- PbSbTe3 (#11): rVV10 electronic DOS in a window of about ±0.2 eV centered on the Fermi energy 0.618 states/eV per atom
- AgMg2AlS4 (I-42m): r2SCAN meta-GGA (remark: doubtful) lattice thermal conductivity at 300 K, averaged over x, y and z 3.863 W m⁻¹ K⁻¹, κ_lat ⊥ c at 300 K 3.781 W m⁻¹ K⁻¹, isotropic average of the lattice thermal conductivity tensor at 300 K in the absence of isotopic disorder 3.904 W m⁻¹ K⁻¹